Computed values

transition-state theory on r2SCAN+rVV10 predicts that the reaction Si-H + HF → Si-F + H2 of one molecule with one Si-H bond in Si-rich a-SiN:H with 13 at.% H (Si52N56H16 model) (for one typical Si–H bond of length 1.48 Å, with Si bound to 1 H and 3 N and the departing H bound to 1 Si) (remark: not checked against measurements; the glass is a bond-switching model; no tunnelling or back reaction) has a log₁₀(k0/s⁻¹) at 25 °C, with the zero-point term absorbed into the prefactor k0 of 13.9, a log10 rate coefficient (s⁻¹, molecule already at the bond, 400 °C) of 0.7, a base-10 logarithm of the per-bond reaction rate in s⁻¹ under equilibrium with the gas phase (p = 1 bar, T = 400 °C) of -2.7, a log₁₀(k0/s⁻¹) at 400 °C, with the zero-point term absorbed into the prefactor k0 of 12.9, a log10 rate coefficient (s⁻¹, molecule already at the bond, 900 °C) of 5.6 and a base-10 logarithm of the per-bond reaction rate in s⁻¹ under equilibrium with the gas phase (p = 1 bar, T = 900 °C) of 1.0.
PBEsol gives randomly located oxygen interstitial defects (O_i) in AlNi (Pm-3m) (11.8 defects per 100 lattice sites) a r.m.s. atomic displacement √⟨u²⟩ relative to the lattice sites of 0.27 angstrom, a largest principal strain against the perfect crystal at equal volume (in any cell, uncertain by up to 2 points) of 1.8 %, an average number of aluminum atoms coordinating an interstitial of 2.3 and an average number of nickel atoms coordinating an interstitial of 2.
r2SCAN with semicore states predicts that an In atom (bonded to 5 O at 2.06 to 2.36 Å) in amorphous oxide with a metal composition of In:Ga:Zn = 1:3:2 (non-defective cell, melt-quench realization 4) (remark: such values missed their lab check, which had only other elements; a learned potential made the glass) has a C_Q(¹¹⁵In) of -302 MHz.
PBE0-D3(BJ)/SMD//B3LYP-D4 gives aqueous-phase scission of the tin–oxygen bond in Sn(OH)3-OSn(OH)3 (a molecular model for SnO2) by the F⁻ ion (4 additional explicit H₂O, etchant at 1 mol L⁻¹, path starting with binding of the new group at the metal center) (remark: this method missed its lab check; the metal has fewer neighbors than in many solids, so may react far more easily than its film; the metal may hold too few waters; ωB97M-V's barriers on metals are below measured ones; forms with a further bridge, which can be much lower, were left out) a Gibbs free energy barrier at 25 °C (largest rise from the reactants or any preceding minimum) of 49.2 kJ/mol and a base-10 logarithm of the per-bond Eyring rate in s⁻¹ at 25 °C and an etchant concentration of 1 mol L⁻¹ of 4.2.
optB88-vdW//rev-vdW-DF2 predicts that adsorbed NH2 on the (111) surface of nickel (A = 0.85 nm²) (remark: not checked against measurements) has a mean energy of formation per adsorbate from NH3(g) and H2(g) at 1.2 per nm² of -0.43 eV, a mean energy of formation per adsorbate from NH3(g) and H2(g) at 2.4 per nm² of -0.41 eV, a mean energy of formation per adsorbate from NH3(g) and H2(g) at 3.5 per nm² of -0.38 eV, a mean energy of formation per adsorbate from NH3(g) and H2(g) at 4.7 per nm² of -0.35 eV, a mean energy of formation per adsorbate from NH3(g) and H2(g) at 7.1 per nm² of -0.29 eV and a mean energy of formation per adsorbate from NH3(g) and H2(g) at 8.3 per nm² of -0.27 eV.
r2SCAN (VASP) predicts that substitutional Tl on the Si site at the (6,2) double Shockley stacking fault on the (0001) plane in CSi (P63mc) (4H polytype, Zhdanov stacking sequence running towards the silicon face, in the -1 charge state) (remark: not checked against measurements; uncertain by about 0.01 eV from the potential step across the fault) has a segregation energy (on the site nearest the fault plane, negative if bound, from the bulk's hexagonal site, from the side of the polar fault on which the guest's energy is lower) of 0.210 eV and a segregation energy (on the lowest site near the fault, negative if bound, from the bulk's hexagonal site, from the side of the polar fault on which the guest's energy is lower) of 0.076 eV.
ωB97M-V//r2SCAN+rVV10 gives (cyclopentadienyl)tris(dimethylamido)hafnium adsorbed on a full inhibitor layer of butylamine (bound by BuNH2 → C4H11N*; 1.7 per nm²), less one molecule per cell, on amorphous Si3N4 with 4.3 NH2 and 4.3 NH per nm² (1.16 nm² cell) (remark: not checked against measurements; one patch of a glass that a learned potential made; the slab has a lower form) a ΔE_ads for the molecularly adsorbed state (negative = stable) of -1.31 eV.
ωB97X-D3(BJ) predicts that gaseous AlMe(NH2)⁻ (singlet, anion of: amido(methyl)aluminium) has a Hirshfeld charge on Al of -0.24 e, a charge on the methyl ligand from Hirshfeld population analysis of -0.40 e and a net charge on the amido ligand from Hirshfeld population analysis of -0.35 e.
r2SCAN with semicore states gives an O atom (bonded to 1 In, 1 Ga and 2 Zn at 1.82 to 2.24 Å) in amorphous oxide with a metal composition of In:Ga:Zn = 1:1:2 (non-defective cell, melt-quench realization 4) (remark: such values missed their lab check; a learned potential made the glass) an electric quadrupole coupling constant C_Q of the O-17 nucleus of 3.36 MHz.
r2SCAN+rVV10//rev-vdW-DF2 gives CH3C(O)CO on Cu(111) (remark: the same calculation in rev-vdW-DF2 missed its lab check) a formation energy taking CH4(g), H2O(g) and H2(g) as reference states of 4.87 eV.
ωB97X-D3(BJ) gives gaseous SiBrI3⁻ (doublet, anion of: bromotriiodosilane) a distance between Si and Br of 2.273 angstrom, a shortest centre–ligand Si–I bond distance of 2.493 angstrom, a largest Si–I separation between centre and ligand of 2.638 angstrom, a Br-Si-I bond angle (min.) of 100 degrees, a maximum Br-Si-I angle of 103 degrees and a θ_min(I–Si–I) of 102 degrees.
r2SCAN+rVV10 predicts that the reaction MoCl5 → MoCl4* + Cl* at a full inhibitor layer of bis(dimethylamino)dimethylsilane (bound by SiMe2(NMe2)2 + H* → SiC4H12N* + C2H7N; 2.0 per nm²), less one molecule per cell, on non-crystalline TiO2 with 4.1 surface OH groups per square nanometer (supercell area of 1.46 nm²) (remark: not checked against measurements; a product has no bond to the surface, and might desorb; one patch of a glass that a learned potential made) has a reaction energy from the separated reactants to the adsorbed products of -1.72 eV.
r2SCAN gives a Ga atom (neighbours O at 1.91, 1.98, 2.01, 2.03 and 2.29 Å; nearest metal Ga at 2.81 Å; 1.71 Å from the defect) with the most spin in its sphere at an O vacancy (charge +1; the missing O was bonded to 3 Ga; nearest metals Ga at 1.7 Å, Ga at 2.0 Å, Ga at 2.8 Å, Ga at 3.1 Å and Ga at 3.4 Å) in a-Ga2O3 (remark: not checked against measurements; a learned potential made the glass; it may ionize in a larger cell; this method's Ga and In couplings were 30 to 70% too small in two measured radicals; the isotropic part lacks core polarization; this form is never the stable one in HSE06) an isotropic hyperfine coupling a_iso of gallium-69 of 1680 MHz, a smallest-magnitude principal value of the ⁶⁹Ga hyperfine tensor of 1645 MHz, a principal value of A(⁶⁹Ga) with the second-largest magnitude of 1646 MHz and a gallium-69 principal hyperfine parameter A of largest magnitude of 1748 MHz.
RPBE//r2SCAN+rVV10 predicts that the etch step (*Si)2(*SiH)Si(CH3) + HF(g) → (*Si)2SiF(CH3) + *SiH2 (HF breaking the Si-Si dimer bond) on dimerized Si(100)-(2×1) with one terminal Si-H bond per dimer atom (in-plane cell area of 1.18 nm²) (remark: not checked against measurements) has a ΔE_ads prior to reaction (< 0 when bound) of 0.01 eV and an energy of reaction (infinitely separated reactants to product) of -0.57 eV.
rev-vdW-DF2 gives the decomposition of adsorbed SiBr2I2 to adsorbed SiBrI2 and adsorbed Br on silicon-terminated TiSi(210) (indexed with b < c < a) (remark: an earlier saddle may be higher; it probably has a faster way to split; the saddle is mainly another motion than the bond's breaking) a Br-Si separation at the saddle point for the dissociating bond of 2.93 angstrom, a magnitude of the imaginary frequency at the transition state in the rigid-slab approximation of 29 1/cm, a net charge on the adsorbate at the saddle point (Bader partitioning) of -0.95 e and a ZPE correction to the forward barrier of -0.01 eV.
ωB97M-V//ωB97X-D3(BJ) predicts that F⁺ fragment ion production via e⁻ + GeFI3 → GeI3 + F⁺ + 2e⁻ in the gas phase (remark: not checked against measurements) has a 0 K thermochemical threshold energy of 22.21 eV.
harmonic transition-state theory on RPBE//rev-vdW-DF2 predicts that the reaction Al(C2H5)2(Cp)* → Al(C2H5)2* + (Cp)* on Al-terminated Al3Ta(110) (remark: the reactant is unbound in this method, so this means little) has a log10 of the forward rate constant in s⁻¹ at 200 °C of 12.0, a log10 of the forward rate constant in s⁻¹ at 300 °C of 12.2 and a log10 of the forward rate constant in s⁻¹ at 400 °C of 12.3.
binary-encounter-Bethe (BEB) theory on Hartree-Fock orbitals with an ωB97M-V threshold gives gaseous La(SMe)3 (name: tris(methanethiolato)lanthanum) (remark: not checked against measurements; Hartree-Fock's electronic state may differ from DFT's) a 10 eV total electron ionisation (EI) cross-section of 0.616 Å², a 12 eV total electron ionisation (EI) cross-section of 2.98 Å², a 15 eV total electron ionisation (EI) cross-section of 6.50 Å², a 20 eV total electron ionisation (EI) cross-section of 12.2 Å², a 30 eV total electron ionisation (EI) cross-section of 19.4 Å² and a 50 eV total electron ionisation (EI) cross-section of 24.8 Å².
r2SCAN-D4//PBE0-D3(BJ) gives the gas-phase reaction SiMe3(OAc) → SiMe3 + OAc (remark: not checked against measurements) an enthalpy of bond dissociation at 298 K of 465.7 kJ/mol.
HSE06 on r2SCAN+rVV10 geometries gives wurtzite ZnO doped with 16.7% Mg on the cation sites ((0001) epitaxial film, biaxial strain of -2%, alloy modelled by one Zn40Mg8O48 SQS, spatially uniform P reversal passing through hexagonal BN-like layers) a computed band gap (at the transition state) of 3.05 eV.
HSE06 on r2SCAN geometries gives a Ga atom (bonded to 5 O; 3.28 Å from the defect) at an O vacancy holding one H (charge -1; as H on metal; the missing O was bonded to 3 In and 1 Zn; nearest metals Zn at 1.5 Å, Zn at 1.7 Å, Zn at 1.8 Å, Zn at 2.4 Å and Zn at 3.2 Å) in a-InGaZnO4 (remark: such values missed their lab check; a learned potential made the glass; metals trap two of the electrons, and in HSE06 such forms are almost never as stable as charge +1; includes a lasting rearrangement of the glass) a quadrupole interaction constant C_Q of the ⁷¹Ga nucleus of -19.9 MHz.
LDA on r2SCAN+rVV10 geometries predicts that a freestanding (110)-oriented tetragonal Hf0.5Zr0.5O2 (P42/nmc) thin film with a thickness of 4 cation layers (indexing cell: 3.6 × 3.6 × 5.2 Å, ordering: alternate Hf/Zr planes, surfaces: bare, symmetry: constrained) (remark: not checked against measurements) has a ΔE_bulk of the parent phase relative to the m-phase (P21/c) of 84.7 meV per cation.
r2SCAN+rVV10 gives the reaction Mg(CF3COO)2* → Mg vacancy + Mg(CF3COO)2(g) at a top Mg atom (originally bonded to 5 Cl) on MgCl2(10-14) surface (cell area 1.56 nm²) (remark: not checked against measurements) a desorption energy (E_des) of the etch product of 3.27 eV.
LAK on r2SCAN geometries predicts that an O atom (bonded to 2 Ga and 1 Zn; 3.21 Å from the defect) at interstitial H (charge +1; as a hydroxyl; nearest metals Zn at 2.5 Å, In at 2.6 Å, Ga at 2.6 Å, In at 2.7 Å and In at 3.0 Å) in amorphous In-Ga-Zn oxide (In:Ga:Zn = 4:1:1) (remark: such values missed their lab check; a learned potential made the glass) has an electric quadrupole coupling constant C_Q of the O-17 nucleus of 3.88 MHz.